First-principles data

Formula  Space group  Case  Theory  Average DOS within approximately ±0.2 eV of the Fermi level [states/eV per atom]
InGa₂PSb₂  P3m1  same cell size and shape as InGa₂PAs₂  HSE06  0.042